Simulation summary

Calculations on a surface O atom (bonded to H and Si, and to Al of the adsorbate; 3.4 Å below the adsorbate-free surface's top heavy atom) beside intact adsorbed AlMe2Cl on α-cristobalite SiO2(101) with 2.4 OSiMe3 and 2.4 OH per nm² (coverage 0.61 per nm²) with r2SCAN on r2SCAN+rVV10 geometries (remark: one of several forms of this termination) yield a Bader charge of O (ground state) of -1.52 e and a Bader charge of O (with the core hole, counting its charge) of -0.95 e.